Calculated properties

| crystal | space group | theory | result |
|---|---|---|---|
| C9H13FN6O3 | P-1, no. 2 | r2SCAN+rVV10 shifted to the HSE06 gap | long-wavelength refractive index 1.75; electronic dielectric constant 3.05; refractive index at a wavelength of 589 nm 1.79; long-wavelength Δn 0.459; birefringence at 589 nm 0.517; Vd 22 |
| As2FeZr | P4/nmm, no. 129 | r²SCAN | bulk modulus B0 125 GPa |